MoReS4 (Cm, No. 8), 2D form, number of layers: 1 by PBE+D3(BJ) -> cleavage energy E_cl 0.58 J/m^2
Sn2Ge7Si3 (P3m1, No. 156), neutral Ge vacancy (V_Ge) (site 3 of 7), calculated in a cell of 36 atoms by PBE (remark: doubtful: the moment doesn't fit the electron count, so bands are partly filled on this k-mesh) -> total spin moment per cell 0.625 Bohr magnetons, largest single-site spin moment (m_max) 0.036 Bohr magnetons
In4AlGa3P8 (P3m1, No. 156) by GFN1-xTB (tight binding) -> atomic volume 24.0 Å^3/atom
Al6As3SbP2 (Cm, No. 8), (010) surface, film thickness 6.0 Å by PBEsol -> theoretical band gap E_g 0.00 eV